Simulation summary

[a mean-field microkinetic model on rev-vdW-DF2 (worse than guessing on published processes)] thermal ALD of Mo on Mo(110) from MoOF4, then CO, doses: 10 Pa for 2 s then 100 Pa for 10 s, with 5 s purges (remark: this model missed its lab check; saturation is unsure, as dense layers rebuild the surface; no growth of Mo, with solid C favoured; that may be false, as this functional puts deposition too far uphill): net number of Mo atoms deposited per unit area per cycle at 400 °C = 0.00 atoms/nm²